Calculations on a bilayer of GaSe-type GaInSe2 (Se-In-Ga-Se from the bottom) on SnSe2 sliding from AbC AccA to AbC BaaB stacking (sites lettered from the bottom, anions in capitals, strained to a common lattice) with optB86b-vdW (remark: not checked against measurements) yield a lattice parameter of 3.862 Å, a change in the potential step ΔV = V(vacuum above) − V(vacuum below) of -72.3 mV and a switchable out-of-plane polarization P_2D (half the absolute change in dipole per area) of 0.320 pC/m.

Calculations on the band of the Zn-C stretch of CH2 bonded to C and Zn (one mode per cell) at the reacting site after the step O-SiMe3* + ZnEt2 → O-ZnEt* + SiMe3Et (earlier: SiMe3(NMe2) binds at O-H and loses NMe2 as HNMe2) on α-cristobalite SiO2(101) with 4.9 single silanols per nm² (1.6 nm² cell) with rev-vdW-DF2 (remark: not checked against measurements; the product may have lower forms; less sure, as it couples to atoms that were held) yield an IIR per cell (E ⊥ surface) of 6.8 km/mol.

Calculations on Li replacing Ga paired with Mg replacing Ga (Li_Ga–Mg_Ga) in gallium mononitride (net spin 1 μB at charge 0 and 2 μB at charge -1, in a metastable form at charge 0) with HISS (remark: may be a broken-symmetry spin state; the carrier's state changes on the way, so the curve is extrapolated; such barriers missed their lab check, and real ones can be far lower) yield a non-radiative electron-capture barrier by Marcus theory, starting from charge state 0 of 1.83 eV.

Calculations on the reaction CO* → C* + O* on Al-terminated γ-TiAl(110) precovered with 17.5 Al per nm² (1.37 nm² cell) with rev-vdW-DF2 (remark: this method missed its lab check on clean surfaces' barriers) yield an activation barrier relative to the adsorbed reactant of 0.10 eV, a reverse activation energy relative to the separately adsorbed products of 1.83 eV, a transition-state level on the energy profile, with the gas-phase reactant as zero of -0.63 eV and a coverage-induced shift of the transition-state energy from its clean-surface value, both relative to the gas phase of 0.62 eV.